r2SCAN predicts that the (100) surface of Mg2GeO4 [Fd-3m] (another cut) has a surface energy per unit area of 1.90 J/m². r2SCAN predicts that the (100) surface plane of Ag2 Cd1 Ge1 Se2 Te2 [C2, No. 5] (remark: may be polar) has a surface energy per unit area of 0.68 J/m². r2SCAN+D4 predicts that the (01-15) surface plane of Bi1 Se2 [R-3m, No. 166] has a surface energy per unit area of 0.14 J/m². r2SCAN predicts that the (101) surface of Ga27As25N2 [P1] (remark: may be polar) has a surface energy per unit area of 0.85 J/m². r2SCAN gives the (010) surface plane of Al1 Ge5 Ni1 Y2 [Amm2, No. 38] (no spin) a surface energy per unit area of 1.18 J/m². r2SCAN+rVV10 predicts that the (121) surface plane of As3 Ga3 In2 S3 [Pmm2, No. 25] has a surface energy per unit area of 0.78 J/m². r2SCAN+rVV10 gives the (100) surface plane of Ag2 S3 Si1 [Cmc2_1, No. 36] a surface energy per unit area of 0.29 J/m². r2SCAN+rVV10 gives the (111) surface plane of Ag1 As7 In32 P24 [Cmm2, No. 35] a surface energy per unit area of 0.77 J/m². r2SCAN gives the (10-11) surface plane of F48 Ga1 Na8 Ni8 Tl7 [P312, No. 149] a surface energy per unit area of 0.47 J/m². r2SCAN gives the (11-23) surface of HfNi6Si4 [R-3m] a surface energy per unit area of 1.96 J/m². r2SCAN gives the (211) surface plane of L12 NiPt3 a surface energy per unit area of 1.99 J/m². r2SCAN+rVV10 gives the (13-3) surface plane of Hg2 Mg1 Te3 [Cc, No. 9] a surface energy per unit area of 0.33 J/m². r2SCAN predicts that the (100) surface plane of spinel ZnIn2O4 [Fd-3m, No. 227] has a surface energy per unit area of 1.15 J/m². r2SCAN gives the (100) surface of MgAs2 [I4122] a surface energy per unit area of 0.69 J/m². r2SCAN+U+rVV10 predicts that the (110) surface plane of tetragonal TiSnO3 has a surface energy per unit area of 1.12 J/m². r2SCAN gives the (20-1) surface plane of Cd7 Hg8 O16 Sn1 [C2/m, No. 12] (remark: may be polar) a surface energy per unit area of 0.57 J/m². r2SCAN gives the (301) surface plane of O4 Sb1 V1 [I4_1md, No. 109] a surface energy per unit area of 1.01 J/m². r2SCAN gives the (11-23) surface of Cd5TeSe4 [R3m] a surface energy per unit area of 0.40 J/m². r2SCAN gives the (100) surface of KCa2Si3O8(OH) [P-1] a surface energy per unit area of 0.61 J/m². r2SCAN predicts that the (121) surface of CaFe2B6 [Immm] (no spin) has a surface energy per unit area of 2.01 J/m². r2SCAN gives the (011) surface of Ni3PdSi4 [P21/m] (no spin) a surface energy per unit area of 1.71 J/m². r2SCAN+rVV10 gives the (21-30) surface of HfSe [P-6m2] a surface energy per unit area of 1.91 J/m². r2SCAN predicts that the (010) surface plane of beta-AgVO3 [Cm, No. 8] has a surface energy per unit area of 0.68 J/m². r2SCAN predicts that the (110) surface plane of Hf4 Ir1 Rh5 [Cmmm, No. 65] has a surface energy per unit area of 2.02 J/m².